CdPdTe (F-43m), (100) surface by DFT (PBE) => surface energy 0.45 J/m²
hexagonal MoN2Ti (P63/mmc), (10-10) surface plane by r2SCAN meta-GGA => surface energy 1.28 J/m²
rhombohedral BaIr7Th (R-3m), (0001) surface plane, alternate slab termination by DFT (PBE) => surface energy 0.78 J/m²
trigonal Cl6HgSn (P312), (11-20) surface plane by r2SCAN+rVV10 => surface energy 0.27 J/m²
cubic Mg3O4Zn (Pm-3m), (210) surface plane by r2SCAN meta-GGA => surface energy 1.68 J/m²
rock-salt LaTe (Fm-3m), (100) surface by DFT (PBE) => surface energy 0.36 J/m²
hexagonal copper(II) sulfide, (11-21) surface plane by r2SCAN meta-GGA => surface energy 0.53 J/m²
hexagonal DyPPt (P-6m2), (10-11) surface plane by r2SCAN meta-GGA => surface energy 1.23 J/m²
CsCl-type LaAg (Pm-3m), (111) surface by r2SCAN meta-GGA => surface energy 0.92 J/m²
monoclinic tungsten diphosphide, (10-1) surface plane by r2SCAN meta-GGA => surface energy 1.42 J/m²
tetragonal AsB2Mo5 (I4/mcm), (001) surface plane by r2SCAN+rVV10 => surface energy 2.34 J/m²
L12 AlZr3, (111) surface plane by DFT (PBE) => surface energy 1.70 J/m²
orthorhombic tantalum(V) nitride, (023) surface plane by r2SCAN+rVV10 => surface energy 1.51 J/m²
orthorhombic AuPd (Pmma), (100) surface plane by r2SCAN meta-GGA => surface energy 1.18 J/m²
hexagonal AgAsBa (P63/mmc), (10-11) surface plane by DFT (PBE) => surface energy 0.59 J/m²
rhombohedral Bi2CsPd3 (R-3m), (0001) surface plane by r2SCAN+rVV10 => surface energy 0.29 J/m²
tetragonal PdPt5Sn2 (I4mm), (101) surface plane by r2SCAN meta-GGA => surface energy 1.59 J/m²
HfZr2 (Cm), (010) surface by r2SCAN meta-GGA => surface energy 1.95 J/m²
HfNi2Si2 (I4/mmm), (112) surface, no spin by r2SCAN meta-GGA => surface energy 2.08 J/m²
rhombohedral Al3Ba4H4Si3 (R3m), (0001) surface plane by r2SCAN+rVV10 => surface energy 0.43 J/m²
La2Co (I4/mcm), (001) surface by r2SCAN meta-GGA => surface energy 0.89 J/m²
NdPdAs (P63/mmc), (10-12) surface by r2SCAN meta-GGA => surface energy 1.04 J/m²
trigonal CsSe6Ta3 (P-31m), (0001) surface plane, alternate slab termination by DFT (PBE) (remark: perhaps lowered by a distortion) => surface energy 0.25 J/m²
monoclinic Ba2Pd6Sb (C2/m), (001) surface plane by r2SCAN meta-GGA => surface energy 0.71 J/m²